Simulation summary

We ran harmonic transition-state theory on r2SCAN+rVV10//rev-vdW-DF2 on the dissociation of adsorbed Mo(OH)F4 into adsorbed MoOF4 and H on Mo(110) (remark: the same calculation in rev-vdW-DF2 missed its lab check on barriers) and found that its log10 k_fwd (s⁻¹) at 200 °C is 4.2, its log10 k_fwd (s⁻¹) at 300 °C is 5.9, its log10 k_fwd (s⁻¹) at 400 °C is 7.1 and its log10 of the reverse rate coefficient in s⁻¹ per surface site at 300 °C, for unit coverages of the reacting species is -1.8.

When the reaction CCCHCHCHCC* + O* → CCCHCCHCC* + OH* on Ru(10-15) is calculated with harmonic transition-state theory on rev-vdW-DF2 (remark: this method missed its lab check on barriers), the log10(kf/s⁻¹) at 200 °C, per site at unit coverages is 0.0, the log10(kf/s⁻¹) at 300 °C, per site at unit coverages is 2.4, the log10(kf/s⁻¹) at 400 °C, per site at unit coverages is 4.0 and the log10 of the reverse rate coefficient in s⁻¹ per surface site at 300 °C, for unit coverages of the reacting species is 3.8.